A surface O atom (bonded to 2 Ta, and to Zr of the adsorbate; 1.6 Å below the adsorbate-free surface's top heavy atom) beside the adsorbed product of the step O-H* + Zr(NEtMe)4 → O-Zr(NEtMe)3* + HNEtMe on a-Ta2O5 (4.7 OH/nm²) (surface concentration Γ = 0.79 nm⁻²) was studied in r²SCAN ΔSCF on r²SCAN+rVV10 geometries (remark: its lab check passed, but had no case like this; one small patch, and a learned potential made the glass; the surface is metastable, as it has a lower form; the product may have lower forms), where its core-level O 1s binding energy (from the vacuum level of the adsorbate-free surface, calibrated to one measured line) equals 534.97 eV, its core-level O 1s binding-energy shift (relative to the substrate's own line) equals -0.26 eV, its initial-state part of the O 1s shift (relative to the substrate's own line) equals -0.23 eV and its final-state (screening) part of the O 1s shift (relative to the substrate's own line) equals -0.03 eV.

Within DD-RSH-CAM, C on Se's site in rhombohedral Bi2Se3 (R-3m) (on the 6c site with 3 Bi neighbours at a mean 2.85 Å) (remark: this charge state isn't settled) is found to have a distance from the C atom to its nearest neighbour, Bi (charge -1) of 2.31 Å, a displacement of the C atom from the lattice site (charge -1) of 0.68 Å, a distance from the C atom to its nearest neighbour, Bi (charge -2) of 2.22 Å and a displacement of the C atom from the lattice site (charge -2) of 0.55 Å.

The reaction H(g) → H(surface) on germanium (111) surface, fully hydrogen-terminated with one H per top Ge atom, after adsorbing 9.6 H per nm² (lateral cell area of 1.25 nm²) was studied in RPBE//r²SCAN+rVV10 (remark: r2SCAN+rVV10 missed its lab check on metals; a rebuilt layer, which a real surface needn't reach), where its mean reaction energy (from zero up to this coverage) equals -2.05 eV.

oxygen interstitial near the heterointerface of an amorphous Al2O3 film on amorphous InGa3Zn2O8 (distance to interface 1 = 2.4 Å, in a-Al2O3, local coordination 3 Al + 1 O at q = 0, 4 Al at q = -2) was studied in HSE06 (remark: one site in one model), where its net spin moment (charge state -2) equals 0.00 μB, its length of the O atom's shortest bond, to Al (charge state -2) equals 1.773 Å and its intrinsic atomic orbital (IAO) charge of the O atom (charge state -2) equals -0.87 e.

Within PBEsol on r²SCAN+rVV10 geometries, a ferroelectric o-phase (Pca21) Hf0.5Zr0.5O2 (001) layer between two grounded Mo (110) contacts (8 cation planes thick, ordered alloy, bcc Mo strained to fit the film, abrupt single-domain model, polarization counted from cubic fluorite, with 1 O removed for each outermost cation at its top interface, at the bottom electrode) (remark: the same calculation in r2SCAN+rVV10 missed its lab check; includes any change in the interface's bonding) is found to have a change in the electron barrier on polarization switching (pointing away from the electrode minus toward it) of -0.21 eV.

Within r²SCAN+rVV10, a shorted capacitor of polar (Pca21) Hf0.5Zr0.5O2 (001) between Ti-ended TiN(111) electrodes (8 cation planes thick, ordered alloy, rock-salt TiN strained to fit the film, abrupt single-domain model, polarization counted from cubic fluorite, with Nb in place of all the outermost cations and 1/2 O added for each outermost cation at its top interface, polarized away from the top interface) (remark: not checked against measurements; the film became distorted at an interface; the reference film became distorted at an interface) is found to have a shift of the top interface's electron barrier from the stoichiometric interface's of 0.70 eV.

A C atom (in a molecule with no bond to the surface; bonded to 3 C and Ru; one of 2 alike) of intact adsorbed Ru(EtCp)2 on amorphous Si3N4 slab terminated by NH2 (4.3 nm⁻²) and NH (4.3 nm⁻²) (surface concentration Γ = 0.86 nm⁻²) was studied in HSE06 ΔSCF on r²SCAN+rVV10 geometries (remark: not checked against measurements; one small patch, and a learned potential made the glass; the surface is metastable, as it has a lower form), where its core-level C 1s binding-energy shift (relative to C bonded to 3 C and Ru in gaseous Ru(EtCp)2) equals -0.97 eV.

The Fe-Li pair (Fe_Ga–Li_Ga) in monoclinic Ga2O3 (charge -1, spin 2, on the Ga site with 4 O at a mean 1.84 Å and the Ga site with 6 O at a mean 2.00 Å, about C1 symmetry, nucleus: O with 2 Ga at 1.86 to 1.94 Å and 1 Fe at 1.95 Å, 1.95 Å from the atom with the most spin) was studied in PBEsol on HSE06 geometries, where its isotropic ¹⁷O hyperfine coupling a equals -16.7 MHz, its axial ¹⁷O hyperfine coupling b (A∥ = a + 2b) equals -2.39 MHz, its quadrupole coupling eQVzz/h of ¹⁷O equals 3.97 MHz and its net spin on the atom (in its Voronoi cell) equals 0.182 electrons.

Within LDA, polar o-HfO2 with 6.25% of the cations replaced by Lu and 1.56% of the O sites left vacant as compensation ((111) film, -2% biaxial strain, Hf30Lu2O63 SQS cell, homogeneous polarization switching with polar and spacer layers interchanged) (remark: not checked against measurements) is found to have a switching barrier of 56.7 meV per formula unit, an energy of the reversed state relative to the start, with the dopants left in place of 17.3 meV per formula unit and a spontaneous polarization (half the charge switched along c) of 56.5 μC/cm².

Within HSE06 on r²SCAN geometries, an O atom (bonded to 2 In and 2 Zn; 3.60 Å from the defect) at interstitial H (charge +1; as a hydroxyl; nearest metals Zn at 2.4 Å, In at 2.5 Å, Zn at 2.6 Å, Ga at 2.8 Å and Zn at 3.5 Å) in amorphous multicomponent oxide with In, Ga and Zn cations in a mole ratio of 1:3:2 (remark: such values missed their lab check; a learned potential made the glass) is found to have a quadrupole coupling C_Q of ¹⁷O of -1.81 MHz.

Within LC-ωPBE-D3(BJ)/SMD//B3LYP-D4, the aqueous cleavage of the Sn-O bond of Sn(OH)3-OZn(OH)(H2O)2 (a cluster model of an oxide of In, Ga, Zn or Sn, such as IGZO or ITO) by H3PO4 (1 M etchant, 3 more waters treated explicitly, bond from the metal to the incoming group forms first) (remark: this method missed its lab check; in ωB97M-V/SMD it lies below a neighboring minimum, so is no barrier from that side; includes the metal's uptake of water; the metal may hold too few waters; forms with a further bridge, which can be much lower, were left out) is found to have a Gibbs energy of the second transition state relative to the separated reactants (H transfer, 25 °C) of -135.1 kJ/mol.

Within r²SCAN with HSE06 band edges, substitutional Ag on the Y site in rhombohedral YOF (at the chemical-potential limit giving the lowest formation energy, Δμ(Ag) = 0 eV, Δμ(Y) = -8.27 eV (elemental references)) (remark: a lower state may be missing; not checked against measurements) is found to have a formation energy with Fermi level at valence band top (charge -3) of 14.58 eV.

one additional C atom incorporated in an amorphous WN matrix (single cell, most stable site, W neighbors at 2.04, 2.11, 2.17, 2.23, 2.25, 2.31 Å, ZPE not included) was studied in r2SCAN (remark: not checked against measurements; a cell of the glass isn't fully settled; a most stable site has a host atom moved to another place, and a lower one may have been missed; a learned potential made the glass), where its solution energy at the most stable site (per atom, from diamond) equals -0.19 eV.

Within optB88-vdW//rev-vdW-DF2, CoH(PF3)4 adsorbed on Co/Si-terminated CoSi(100) precovered with 14.1 Si per nm² (1.56 nm² cell) (remark: the same calculation in rev-vdW-DF2 missed its lab check on clean surfaces) is found to have an adsorption energy (negative if bound) of -0.85 eV and a change in adsorption energy from the clean surface (positive if weaker) of 0.09 eV.

Within DD-r²SCAN, Cl on O's site in cubic Y2O3 (Ia-3) (net spin 1 μB at charge 0 and 2 μB at charge -1) (remark: the host also self-traps holes; such values missed their lab check) is found to have an emission width at 0 K (hole capture at charge -1) of 0.57 eV.

Within HSE06 on r²SCAN geometries, GaP (space group F-43m) doped with 7.7×10²⁰ cm⁻³ Te occupying 3.12% of the P sublattice (non-SOC calculation, ordered array of neutral impurities, host at its undoped r2SCAN lattice constants) (remark: not checked against measurements; the sampled k-points may miss some valleys) is found to have a Fermi level above the conduction band edge of 0.239 eV.

Dissolved Be in MoP (P-6m2) (rich limits set by the pure elements or spontaneous vacancies, ignoring other compounds) was studied in PBEsol on r²SCAN geometries (remark: not checked against measurements), where its equilibrium activation energy of diffusion as an interstitial, from its most stable site (Mo-rich) equals 3.11 eV and its equilibrium activation energy of diffusion as an interstitial, from its most stable site (P-rich) equals 1.97 eV.

Within r2SCAN, Be diffusing by the vacancy mechanism in NbN (P-6m2, No. 187) (substitutional on the Nb site, paired with a Nb vacancy, chemical potentials limited by the elemental phases or spontaneous vacancy formation, competing compounds neglected) (remark: this method missed its lab check; diffusion in real samples may be far faster) is found to have an activation energy of diffusion with equilibrium vacancies (Nb-rich) of 5.07 eV and an activation energy of diffusion with equilibrium vacancies (N-rich) of 2.41 eV.

Within rev-vdW-DF2, the band of the rock of PH2 bonded to Si (one mode per cell) at the reacting site after the step PH3(g) → PH2* + H* (at the two atoms of one dimer (bare Si and bare Si)) on clean Si0.25Ge0.75(001)-(2×1) surface (lateral cell size 2.5 nm²) (remark: not checked against measurements; the product may have lower forms) is found to have an infrared intensity (per cell, field normal to the surface) of 1.6 km/mol.

Within r2SCAN, an O atom (bonded to 3 Ga at 1.81 to 1.91 Å) in amorphous In-Ga-O with In:Ga = 1:5 (quenched structure 5, no defects) (remark: such values missed their lab check; a learned potential made the glass) is found to have a quadrupole coupling C_Q of ¹⁷O of 5.65 MHz and a field-gradient asymmetry η of 0.81.

Within optB88-vdW, SnS2 (P-3m1, No. 164) (1T, tensile strain along [10-10] with all other stresses allowed to relax) (remark: past the first instability in r2SCAN+rVV10) is found to have a true tensile stress (at 15% tensile strain) of 9.18 GPa, a true tensile stress (at 17.5% tensile strain) of 9.35 GPa and a true tensile stress (at 20% tensile strain) of 9.06 GPa.

Within ωB97M-V//ωB97X-D3(BJ), the gas-phase ligand exchange RhF6 + BCl3 → RhClF5 + BCl2F (remark: not checked against measurements) is found to have an activation enthalpy at 298 K (from separated reactants, quartet path) of -78.6 kJ/mol.

An O atom (bonded to 2 In and 2 Zn; 3.59 Å from the defect) at an O vacancy holding one H (charge +1; as H on metal; the missing O was bonded to 1 In and 3 Zn; nearest metals In at 2.0 Å, Zn at 2.1 Å, Zn at 2.3 Å, Zn at 3.1 Å and Zn at 3.2 Å) in amorphous In-Zn oxide (In:Zn = 1:5) was studied in LAK on r²SCAN geometries (remark: such values missed their lab check; a learned potential made the glass), where its quadrupole coupling C_Q of ¹⁷O equals 3.48 MHz.

Within r²SCAN molecular dynamics, a primary Sb recoil in AlSb (F-43m, No. 216) (4-fold coordinated by Al, 144 atoms in the cell, 0 K, knock-on direction ≈3° from [100] and 52° from an outward bond vector, Al atom 4.7 Å ahead and 2.0 Å off that line) (remark: not checked against measurements) is found to have an energy stored in the relaxed damage (after a recoil of 13.1 eV) of 7.42 eV and an energy stored in the relaxed damage (after a recoil of 14.3 eV) of 7.16 eV.

The ligand transfer O* + POCl3 → O-POCl2* + Cl*, which hands Cl to a top Zn atom (originally bonded to 3 O) on clean (10-10)-oriented slab of wurtzite ZnO (lateral cell area of 1.34 nm²) was studied in r²SCAN+rVV10, where its length of the new Cl-Zn bond in the product equals 2.26 Å and its length of the new P-O bond in the product equals 1.53 Å.

Within PBEsol, the band of the O-H stretch of OH bonded to two Hf (one mode per cell) at the reacting site after the step O-H* + RuCp2 → O-Ru(C5H5)* + CpH on hydroxylated monoclinic HfO2(-111), with 2.3 terminal OH and 2.3 bridging OH per nm² (1.3 nm² cell) (remark: such values missed their lab check in r2SCAN+rVV10; the product may have lower forms) is found to have a harmonic wavenumber of 3640 cm-1.

Within r2SCAN, a native Al interstitial in alpha-Al2O3 (overall spin moment 0 μB when the defect charge is -1, 1 μB when it is -2, metastable arrangement when it is -1) (remark: this method missed its lab check) is found to have a transition level above valence band (-1/-2) of 6.58 eV and a transition level below conduction band (-1/-2) of 0.57 eV.

Substitutional Rh on the Ta site in TaC (Fm-3m, No. 225) was studied in r2SCAN, where its Bader charge of Rh equals 0.57 e, its magnetic moment of Rh equals 0 μB, its relaxation volume equals -0.6 Å³ and its shortest Rh-C distance equals 2.24 Å.

SiHCl3 adsorbed on Si-terminated PtSi(011) (axes b < a < c) carrying 15.8 preadsorbed Si per nm² (simulation cell of 1.58 nm² in the surface plane) was studied in r²SCAN+rVV10//rev-vdW-DF2 (remark: the same calculation in rev-vdW-DF2 missed its lab check on clean surfaces; the search may have missed a lower arrangement of the layer), where its adsorption energy (negative if bound) equals -0.44 eV and its change in adsorption energy from the clean surface (positive if weaker) equals -0.02 eV.

Within r²SCAN+rVV10//rev-vdW-DF2, RhCl3 adsorbed on Al/Rh-terminated RhAl(110) precovered with 7.9 CH3 per nm² (1.01 nm² cell) (remark: the same calculation in rev-vdW-DF2 missed its lab check on clean surfaces; an adsorbed state may be short-lived; it may split as it lands) is found to have a change in adsorption energy from the clean surface (positive if weaker) of 2.36 eV.

Within r²SCAN+rVV10, the previously adsorbate-free (110) face of rutile-structure GeO2 loaded with 3.7 HCl per square nanometer (lateral cell area of 1.07 nm²) (remark: sensitive to the slab's thickness) is found to have a shift of the vacuum level from the unmodified surface (against the potential deep in the slab) of -0.26 eV.

CH3OH adsorbed on the Mo(321) surface with 2.4 preadsorbed Cp ligands per nm² (simulation cell of 1.67 nm² in the surface plane) was studied in rev-vdW-DF2 (remark: the layer has a lower arrangement that the search missed), where its shortest bond from adsorbate O to surface Mo equals 2.43 Å, its C-H bond length within the adsorbate equals 1.10 Å, its C-O bond length within the adsorbate equals 1.45 Å and its O-H bond length within the adsorbate equals 1.01 Å.